## (101) surface of α-cristobalite SiO2 with 4.9 Q³ silanols per nm², reaction Sn-O-H* + InMe3 → Sn-O-InMe2* + CH4 (next cycle's ligand exchange; following O-H* + SnCl4 → O-SnCl3* + HCl and then O-SnCl3* + H2O → O-SnCl2(OH)* + HCl and then O-SnCl2(OH)* + H2O → O-SnCl(OH)2* + HCl and then O-SnCl(OH)2* + H2O → O-Sn(OH)3* + HCl; the grafted Sn is bonded to one O and one OH of the surface), simulation cell of area 1.63 nm²
transition-state theory on rev-vdW-DF2//r²SCAN+rVV10 results
remark: r2SCAN+rVV10 missed its lab check on barriers; other bonds change too; the starting surface has a lower form
log10 of the rate constant of crossing the barrier in s⁻¹ (from the adsorbed state, 300 °C): 8.2
log10 of the rate constant of crossing the barrier in s⁻¹ (from the adsorbed state, 400 °C): 8.7